Calculated properties

crystal	space group	case	method	density of states N(E) averaged over approximately E<sub>F</sub> ± 0.4 eV [states/eV per atom]
Cr<sub>23</sub>C<sub>6</sub>	Fm-3m	boron incorporated on the carbon sublattice, 1 in every 6 substituted	rMGGAC	0.782